First-principles data

tetragonal B₂NP in P-4m2, No. 115 by PBEsol => lowest q = 0 optical phonon frequency ν_opt (minus sign if imaginary) 402.6 cm^-1
Zn5Se3Te2 in Imm2 by Stillinger-Weber (force field) => lowest q = 0 optical phonon frequency ν_opt (minus sign if imaginary) 61.53 cm^-1
trigonal ordered W₀.₇₅Mo₀.₂₅STe in P3m1, No. 156, ε_biax = -3% in the (0001) plane, all other strains zero by rVV10 => lowest q = 0 optical phonon frequency ν_opt (minus sign if imaginary) 16.65 cm^-1
rhombohedral GeSe in R-3m, No. 166, +2.4% [1-100]/[11-20] shear strain by rVV10 => lowest q = 0 optical phonon frequency ν_opt (minus sign if imaginary) 51.03 cm^-1
Sr2HfS4 in I4/mmm by optPBE-vdW => lowest q = 0 optical phonon frequency ν_opt (minus sign if imaginary) -49.59 cm^-1
WPdPt in Cmcm, +3.6% biaxial strain in the (100) plane, other dimensions held by r2SCAN => lowest q = 0 optical phonon frequency ν_opt (minus sign if imaginary) 67.47 cm^-1
rhombohedral SrY₂Al₉ in R-3m, No. 166 by SevenNet-l3i5 (machine-learned potential) => lowest q = 0 optical phonon frequency ν_opt (minus sign if imaginary) 70.46 cm^-1
rhombohedral LiYSe₂ in R3m, No. 160 by PBEsol => lowest q = 0 optical phonon frequency ν_opt (minus sign if imaginary) 112.5 cm^-1
hexagonal WCu₂ in P6/mmm, No. 191, fixed TiCu₂ cell by EAM (force field) => lowest q = 0 optical phonon frequency ν_opt (minus sign if imaginary) -37.12 cm^-1
ilmenite-type NaMnCl₃, ε_biax = +3% in the (11-20) plane, all other strains zero by r2SCAN => lowest q = 0 optical phonon frequency ν_opt (minus sign if imaginary) 84.08 cm^-1
trigonal ordered Ga₀.₂₅Al₀.₇₅As₀.₂₅Sb₀.₇₅ in P3m1, No. 156 by LDA => lowest q = 0 optical phonon frequency ν_opt (minus sign if imaginary) 42.33 cm^-1
D022 VAl3 in I4/mmm by PET-OMat-S (machine-learned potential) => lowest q = 0 optical phonon frequency ν_opt (minus sign if imaginary) 221.3 cm^-1
tetragonal Rh₂PdAuNi₄Ge₄ in I4mm, No. 107, +0.8% (001) biaxial strain by r2SCAN => lowest q = 0 optical phonon frequency ν_opt (minus sign if imaginary) 64.76 cm^-1
tetragonal V₄NbB₄ in I4/m, No. 87, fixed V₄NbC₄ cell by PET-OMat-S (machine-learned potential) => lowest q = 0 optical phonon frequency ν_opt (minus sign if imaginary) 183.1 cm^-1
tetragonal Pt₅SiAs in P4/mmm, No. 123, fixed Ni₅SiAs cell by MACE-MPA-0 (machine-learned potential) => lowest q = 0 optical phonon frequency ν_opt (minus sign if imaginary) 103.7 cm^-1
HfTaPt10 in C2/m, -1% biaxial strain in the (001) plane by PBEsol => lowest q = 0 optical phonon frequency ν_opt (minus sign if imaginary) 75.31 cm^-1
tetragonal ordered NaBa₀.₅Sr₀.₅As in P-4m2, No. 115 by HISS => lowest q = 0 optical phonon frequency ν_opt (minus sign if imaginary) 61.95 cm^-1
orthorhombic EuPd₂Pt₂Ag in Imm2, No. 44 by SevenNet-0 (machine-learned potential) => lowest q = 0 optical phonon frequency ν_opt (minus sign if imaginary) 42.19 cm^-1
monoclinic Rh₂CuAl₅ in Pm, No. 6 by MACE-MPA-0 (machine-learned potential) => lowest q = 0 optical phonon frequency ν_opt (minus sign if imaginary) 80.18 cm^-1
orthorhombic CaLaMg₄ in Imm2, No. 44, fixed CaLaIn₄ cell by PBEsol => lowest q = 0 optical phonon frequency ν_opt (minus sign if imaginary) 60.77 cm^-1
rhombohedral ScSb₃Se₆ in R3m, No. 160 by r²SCAN+D3(BJ) => lowest q = 0 optical phonon frequency ν_opt (minus sign if imaginary) 18.23 cm^-1
Ge3Te4 in R-3m by rVV10 => lowest q = 0 optical phonon frequency ν_opt (minus sign if imaginary) 17.99 cm^-1
Pb3S2Se in I4/mmm by MACE-MPA-0 (machine-learned potential) => lowest q = 0 optical phonon frequency ν_opt (minus sign if imaginary) -28.34 cm^-1
hexagonal Cu₃Sn in P6₃/mmc, No. 194, +1.5% (11-20) biaxial strain by PBEsol => lowest q = 0 optical phonon frequency ν_opt (minus sign if imaginary) 86.29 cm^-1